Computed values

When the (110) face of B2 ZrRu (18.3 Å thin film) is calculated with DFT-PBEsol, the γ_surf is 2.3 J/m2. We ran rigid-ion Morse (force field) on the (0001) face of α-quartz GeO2 (5.7 Å thin film) and found that its γ_surf is 2.3 J/m2. We ran MACE-MPA-0 (machine-learned potential) on the (100) face of In3NAs2 [Imm2] (6.0 Å thin film) and found that its γ_surf is 0.5 J/m2. We ran DFT (r2SCAN) on the (001) face of Al4GeO8 [C2/m] (15.1 Å thin film) and found that its γ_surf is 1.7 J/m2.